Computed values

PBE predicts that S substituting for N (next to 3 Mo and 3 Ti) in TiMo3N4 (P-3m1) (25% S) has a N(E) within ~0.4 eV of EF of 0.503 states/eV per atom. PBE predicts that ZrTiSe2S2 (Cmmm) has a N(E) within ~0.4 eV of EF of 0.214 states/eV per atom. PBEsol gives HfNi₂Si₂ (I4/mmm) a N(E) within ~0.4 eV of EF of 0.528 states/eV per atom. r²SCAN predicts that a hafnium-for-actinium substitution in AcN (P6₃mc) (1/18 substitution) (remark: doubtful) has a N(E) within ~0.4 eV of EF of 0.142 states/eV per atom. LDA gives LaPt₂Si₂ (P4/nmm) a N(E) within ~0.4 eV of EF of 0.504 states/eV per atom. LAK predicts that PtSSe (P3̄m1) has a N(E) within ~0.4 eV of EF of 0.111 states/eV per atom. r²SCAN gives Ca₂Pb₃SnSb₂ (P4̄m2) a N(E) within ~0.4 eV of EF of 0.499 states/eV per atom. vdW-DF-cx gives P substituting for C (next to 4 Nb and 2 Ta) in TaNbC (P2/m) (1 in 8) a N(E) within ~0.4 eV of EF of 0.416 states/eV per atom. PBE predicts that a boron-for-carbon substitution (site 2 of 2) in Pb₃C₂Ge (P3m1) (12.5% B doping) has a N(E) within ~0.4 eV of EF of 0.229 states/eV per atom. PBEsol gives W substituting for Zr in Zr2TaC2N (I4/mmm) (1 in 10) a N(E) within ~0.4 eV of EF of 0.295 states/eV per atom. LDA predicts that a neutral silicon interstitial in SnSiGe₂ (P3m1) (simulation box of 36 atoms) has a N(E) within ~0.4 eV of EF of 0.198 states/eV per atom. SCAN predicts that a phosphorus-for-silicon substitution (site 1 of 2) in TiSi₂TaC₄ (P3m1) (25% P doping) has a N(E) within ~0.4 eV of EF of 0.331 states/eV per atom. r²SCAN gives the neutral fluorine vacancy in Rb₂IrF₆ (P3̄m1) (simulation box of 27 atoms) (remark: doubtful) a N(E) within ~0.4 eV of EF of 0.242 states/eV per atom and a spin polarization ratio near the Fermi energy of -21.52 %. PBEsol predicts that a molybdenum-for-hafnium substitution in HfTiSi₄ (F222) (1/6 substitution) has a N(E) within ~0.4 eV of EF of 0.303 states/eV per atom. PBE predicts that a free-standing 2D crystal of ZrSnSe₃S has a N(E) within ~0.4 eV of EF of 0.170 states/eV per atom. r²SCAN predicts that a neutral sulfur-on-molybdenum antisite in NbMoS₄ (P3̄m1) (simulation box of 36 atoms) (remark: doubtful) has a N(E) within ~0.4 eV of EF of 0.440 states/eV per atom. r²SCAN predicts that a selenium-for-antimony substitution in InAlNSb (R3m) (1/7 substitution) has a N(E) within ~0.4 eV of EF of 0.168 states/eV per atom. r2SCAN+rVV10 predicts that B substituting for C in Ti5C2N3 (R-3m) (25% B) has a N(E) within ~0.4 eV of EF of 0.329 states/eV per atom. PBEsol gives TaNb3Si4C8 (I-4m2) a N(E) within ~0.4 eV of EF of 0.555 states/eV per atom and an E_mix (ref. NbSiC₂ and TaSiC₂, both P4̄m2) of -0.318 meV atom⁻¹. PBE predicts that the neutral palladium vacancy (next to 6 Pd and 6 Pt) in PtPd₂ (P3̄m1) (simulation box of 24 atoms) (remark: doubtful) has a N(E) within ~0.4 eV of EF of 1.552 states/eV per atom. PBEsol gives an indium-for-silicon substitution in ScVSi₂S₂ (P4mm) (1/8 substitution) a N(E) within ~0.4 eV of EF of 0.471 states/eV per atom, a spin polarization ratio near the Fermi energy of 12.04 % and a max. atomic spin moment ms of 0.382 μB. PBE gives TiWN (P31m) a N(E) within ~0.4 eV of EF of 0.453 states/eV per atom. LDA predicts that Si substituting for B (site 4 of 4) in AlB4N4P (R3m) (1 in 16) has a N(E) within ~0.4 eV of EF of 0.081 states/eV per atom. PBEsol predicts that MoWN₂ (P3m1) has a N(E) within ~0.4 eV of EF of 0.391 states/eV per atom.